Compound, Symmetry, Theory, Remark, Fermi surface area summed over both spins [Å⁻²], Mean Fermi velocity [×10⁵ m/s], Density of states at the Fermi level [states/(eV atom)]
Ni3Sn-type MoRh3, -, TASK, not checked against measurements, 34.6, 4.60, 0.816
intermetallic Au3Cd, "Pm-3m, no. 221", LAK, not checked against measurements, 35.4, 14.5, 0.275